compound & symmetry & theory & result \\
\hline
Sm2Fe17H3 & R-3m & DFT (r2SCAN) & nearest-neighbour Fe–H distance 1.85 angstrom; shortest Fe–Fe distance 2.40 angstrom; nearest-neighbour Sm–H distance 2.50 angstrom \\
YCuGa3 & I4mm & DFT (r2SCAN) & imaginary part of the dielectric constant due to interband transitions at 0.5 eV 33; imaginary part of the dielectric constant due to interband transitions at 0.75 eV 41; imaginary part of the dielectric constant due to interband transitions at 1 eV 45; imaginary part of the dielectric constant due to interband transitions at 1.25 eV 28; imaginary part of the dielectric constant due to interband transitions at 1.5 eV 29; imaginary part of the dielectric constant due to interband transitions at 2 eV 37 \\